Simulation summary

single platinum adatom at a close-packed step of Ag(100); r²SCAN+rVV10 (remark: this method missed its lab check on metal adatoms; the adatom is metastable, as it's lower once it enters or rearranges the surface); adsorption energy at the step's foot, from the free atom (negative if bound) -5.128 eV
thermal-mode ALD Ni on Ni(111) (precursor: Ni(CH2CHCH2)2, co-reactant: HCHO), doses: 10 Pa for 2 s then 100 Pa for 10 s, with 5 s purges; a mean-field microkinetic model on RPBE//rev-vdW-DF2 (worse than guessing on published processes) (remark: this model missed its lab check; the model has no sink for the precursor's carbon, so any that stays limits growth; no growth of Ni; that may be false, as this functional puts deposition too far uphill); net Ni growth per cycle (300 °C) 0.018 atoms/nm²; net Ni growth per cycle (400 °C) 0.045 atoms/nm²
Ge, (V(Ge)–C(Ge)) defect complex, at the measured lattice, charge -1, spin 1/2, about Cs symmetry, nucleus: Ge with 4 Ge at 2.45 Å, 6.42 Å from the atom with the most spin, mean of 2 alike; r²SCAN on HSE06 geometries (remark: sensitive to the k-mesh; the isotropic part lacks core polarization); isotropic ⁷³Ge hyperfine coupling a -2.17 MHz; axial ⁷³Ge hyperfine coupling b (A∥ = a + 2b) -0.63 MHz
pseudomorphic Si0.5Ge0.5 layer on the Si(001) substrate, Si atom (bonded to 2 Si at 2.34 to 2.42 Å and 1 Ge at 2.42 Å; 2.0 Å from the defect's centre; 6.4 Å into the Si0.5Ge0.5 from the interface) at a Si vacancy (charge -2; 7.7 Å into the Si0.5Ge0.5 from the interface) in a stack; PBEsol ΔSCF on HSE06 geometries (remark: atoms' shifts narrowly missed their lab check; one small model of the interface; not converged with the cell's size; the frozen core made Si's shifts 12% too large in test molecules); core-level Si 2p binding-energy shift (relative to the mean line inside the Si0.5Ge0.5 without the defect) -0.82 eV; initial-state part of the Si 2p shift (relative to the mean line inside the Si0.5Ge0.5 without the defect) -0.45 eV; final-state (screening) part of the Si 2p shift (relative to the mean line inside the Si0.5Ge0.5 without the defect) -0.37 eV
iridium oxide IrO2 (space group P4_2/mnm), B at a vacancy trap on the O sublattice, B next to 3 O, host Ir displaced off the lattice sites, including the vacancy's formation, B taken from B2H6 with release of H2, removed O referred to the pure element; r²SCAN (remark: not checked against measurements); solution energy (without zero-point energy) 2.56 eV; solution energy (with zero-point energy) 2.25 eV
Na/Ru(0001) (single adatom, 1 ML H in fcc hollows); rev-vdW-DF2 (remark: the same calculation in r2SCAN+rVV10 missed its lab check on barriers); hopping diffusion barrier in the easiest direction 0.102 eV
reaction Rh(acac)(CO)2* + O* → Rh(CO)2* + CH3C(O)2CHC(CH3)O* on Rh(100), acac: acetylacetonate; optB88-vdW//rev-vdW-DF2 (remark: the same calculation in rev-vdW-DF2 missed its lab check; only an estimate, as no saddle converged); activation barrier from the separately adsorbed reactants 2.65 eV
free-standing (101) slab of polar orthorhombic (Pca21) Hf0.5Zr0.5O2 with 8 cation layers, polar axis c, Hf and Zr in alternate planes, at -3% biaxial strain, with 1 × (OH⁻ added on the positive face and H⁺ added on the negative face) per 35 Å² cell; HSE06 on r²SCAN+rVV10 geometries (remark: not checked against measurements; the bare film is only metastable; sensitive to the arrangement of H); change in ionisation energy from the bare film (from the bulk band edge, mean of both faces) -0.44 eV
cubic BN, (V(N)–Si(B)) defect complex, charge -1, spin 1/2, about C1 symmetry, nucleus: B with 3 N at 1.54 to 1.62 Å and 1 Si at 2.00 Å, 2.72 Å from the atom with the most spin; DD-PBE0 on HSE06 geometries; isotropic ¹¹B hyperfine coupling a 30.7 MHz; axial ¹¹B hyperfine coupling b (A∥ = a + 2b) 4.93 MHz; quadrupole coupling eQVzz/h of ¹¹B -2.24 MHz; net spin on the atom (in its Voronoi cell) 0.059 electrons
amorphous oxide of In and Zn in the atomic ratio 1:5, O atom (bonded to 2 In and 2 Zn; to 2 In and 1 Zn without the defect; 3.45 Å from the defect) at interstitial H (charge -1; as a hydroxyl; nearest metals Zn at 2.5 Å, Zn at 2.5 Å, Zn at 2.5 Å, Zn at 2.6 Å and Zn at 3.1 Å); HSE06 on r²SCAN geometries (remark: such values missed their lab check; a learned potential made the glass; it may ionize in a larger cell; metals trap two of the electrons, and in HSE06 such forms are almost never as stable as charge +1); quadrupole coupling C_Q of ¹⁷O 3.24 MHz
one rhenium atom on an unsupported 1H-WS2 monolayer with two neighbouring sulfur vacancies on the upper side; rev-vdW-DF2 on r²SCAN+rVV10 geometries (remark: not checked against measurements; from below, a trap on the path costs more to leave; assumes that the spin changes freely); barrier to pass through the sheet from where it lands (from above) 3.41 eV; barrier to pass through the sheet from where it lands (from below) 2.39 eV
hydroxylated bixbyite In2O3(111) surface with 3.4 bridging OH/nm², band of the bend of OH bonded to Hf and In (mixed with the Hf-O stretch of OH bonded to Hf and In; the lower in wavenumber of 2 such; one mode per cell) at the reacting site after the step O-H* + HfCl4 → O-HfCl3* + HCl, 1.8 nm² cell; GGA-PBEsol (remark: such values missed their lab check in r2SCAN+rVV10; the product may have lower forms); harmonic wavenumber 533 cm-1
Al7BN8 (space group Cm), Gd on Al's site, an ordered alloy, on the 4b site with 4 N neighbours at a mean 1.90 Å; HSE (remark: the carriers may be the host's own; a charge may not be stable; the host's gap may be too narrow; 4f levels left out); transition level above valence band (-1/-2) 4.68 eV; transition level below conduction band (-1/-2) 0.37 eV
V_O–S complex near the a-HfO2/a-SiO2 interface, 1.2 Å into the amorphous HfO2 from interface 1; r²SCAN (remark: one site in one model; a nearby site is lower; a lower state of another sort isn't counted; a lower structure may be missing; includes a wider rearrangement of the stack; not checked against measurements); passivation reaction energy (negative if exothermic) exchanging atoms with orthorhombic S8 (Fermi level at mid-gap of amorphous HfO2) -1.65 eV; passivation reaction energy (negative if exothermic) from H2S, releasing H2 (Fermi level at mid-gap of amorphous HfO2) -1.37 eV
TiN(001)/monoclinic HfO2(010)/TiN(001) capacitor, Hf atom (bonded to 4 O at 2.04 to 2.17 Å, 1 C at 2.07 Å and 1 N at 2.32 Å; bonded to the added C; 2.3 Å into the monoclinic HfO2(010) from the electrode's outer plane) at interstitial C (2.1 Å into the monoclinic HfO2(010) from the electrode's outer plane) in a stack; r²SCAN ΔSCF (remark: atoms' shifts narrowly missed their lab check; one small model of the interface; the stack has a lower, rebuilt form; includes a wider rearrangement of the stack; atoms move off their sites; the oxide's binding energies are probably too high); difference of the Hf 4f binding energy from that of gaseous HfF4 (the solid's counted from the Fermi level, and the gas's from the vacuum level) -9.49 eV
bare β-Si3N4(0001), reaction ZrCl4 → ZrCl3* + Cl* (dissociative adsorption), 1.50 nm² cell; HSE06-D3(BJ)//r²SCAN+rVV10; computed gap of the thin slab with its surface states (before the step) 3.77 eV; highest occupied level of the slab (before the step, relative to vacuum) -6.76 eV; lowest unoccupied level of the slab (before the step, relative to vacuum) -2.99 eV
initially bare MgO(100), with O replaced by 2 F at 2.8 per nm², recoil ejection of Mg from the surface, kick along the outward normal to the Mg atom, which has 4 Mg-F bonds to the surface and is outermost, 1.41 nm² cell at 0 K; r²SCAN molecular dynamics (remark: not checked against measurements; from the kinematics of one elastic head-on hit from behind, so not a sputtering threshold); minimum He ion energy to give the threshold recoil 32.6 eV; minimum Ne ion energy to give the threshold recoil 15.9 eV; minimum Ar ion energy to give the threshold recoil 16.8 eV; minimum Kr ion energy to give the threshold recoil 22.7 eV; minimum Xe ion energy to give the threshold recoil 30.0 eV; minimum electron energy to give the threshold recoil 152 keV
amorphous oxide of Ga and Zn in the atomic ratio 1:1, Zn atom (bonded to 4 O; 3.57 Å from the defect) at an O vacancy holding one H (charge +1; as H on metal; the missing O was bonded to 2 Ga and 2 Zn; nearest metals Ga at 1.8 Å, Ga at 2.1 Å, Zn at 2.4 Å, Zn at 2.4 Å and Zn at 3.5 Å); HSE06 on r²SCAN geometries (remark: such values missed their lab check; a learned potential made the glass; the sign means little, as η is near 1); quadrupole coupling C_Q of ⁶⁷Zn -13.8 MHz
CaF2 (space group Fm-3m), La on Ca's site next to Na on Ca's site, in its lowest form at each charge; HSE (remark: the supercell may bias an open shell's anisotropy; not checked against measurements); lowest principal value of the elastic dipole (positive if it expands the crystal) (charge +1, Fermi level at the valence band top) 4.1 eV; middle principal value of the elastic dipole (positive if it expands the crystal) (charge +1, Fermi level at the valence band top) 7.9 eV; highest principal value of the elastic dipole (positive if it expands the crystal) (charge +1, Fermi level at the valence band top) 8.1 eV
amorphous In-Ga-Zn oxide (In:Ga:Zn = 2:3:1), O atom (bonded to 1 In, 1 Ga and 2 Zn; 2.90 Å from the defect) at an O vacancy holding one H (charge +1; as H on metal; the missing O was bonded to 2 Ga and 1 Zn; nearest metals Ga at 1.7 Å, Zn at 2.2 Å, Ga at 2.2 Å, Zn at 2.8 Å and Ga at 3.2 Å); HSE06 on r²SCAN geometries (remark: such values missed their lab check; a learned potential made the glass; includes a lasting rearrangement of the glass); quadrupole coupling C_Q of ¹⁷O 3.27 MHz
clean InN (10-10) facet, reaction GeH4(g) → GeH3* + H* (dissociative adsorption; GeH3 goes to the In atom and H to the N atom) at two bonded surface atoms (bare In and bare N), 1.61 nm² cell; rev-vdW-DF2//r²SCAN+rVV10 (remark: r2SCAN+rVV10 missed its lab check on barriers; the saddle may be that of another motion); activation barrier (from an intermediate) 1.24 eV; transition-state energy (relative to the separated reactants) -0.20 eV; reverse barrier 2.17 eV
monoclinic ZrO2 (space group P2_1/c), Ga(Zr) center, charge +2, spin 3/2, about C1 symmetry, nucleus: Ga with 5 O at 1.87 to 2.17 Å, part of the defect, 2.17 Å from the atom with the most spin; r²SCAN on HSE06 geometries (remark: a lower, rearranged state exists; the isotropic part lacks core polarization; in a test radical the isotropic part was over 25% off the all-electron value); isotropic ⁶⁹Ga hyperfine coupling a -35.0 MHz; axial ⁶⁹Ga hyperfine coupling b (A∥ = a + 2b) 0.44 MHz
amorphous multicomponent oxide with In, Ga and Zn cations in a mole ratio of 1:3:6, O atom (bonded to 1 Ga and 2 Zn; 3.72 Å from the defect) at interstitial H (charge +1; as a hydroxyl; nearest metals Ga at 2.4 Å, Ga at 2.5 Å, Zn at 2.6 Å, Zn at 2.7 Å and Ga at 2.9 Å); LAK on r²SCAN geometries (remark: such values missed their lab check; a learned potential made the glass; the sign means little, as η is near 1); quadrupole coupling C_Q of ¹⁷O -4.90 MHz
adlayer of Cp on Si-terminated Mo5Si3(110), 1.68 nm² cell; RPBE//rev-vdW-DF2 (remark: not checked against measurements); mean formation energy per adsorbate (0.6 per nm², against CH4(g) and H2(g)) 6.71 eV; mean formation energy per adsorbate (1.2 per nm², against CH4(g) and H2(g)) 6.74 eV; mean formation energy per adsorbate (1.8 per nm², against CH4(g) and H2(g)) 6.74 eV; mean formation energy per adsorbate (2.4 per nm², against CH4(g) and H2(g)) 6.83 eV; mean formation energy per adsorbate (3.0 per nm², against CH4(g) and H2(g)) 7.00 eV; mean formation energy per adsorbate (3.6 per nm², against CH4(g) and H2(g)) 7.04 eV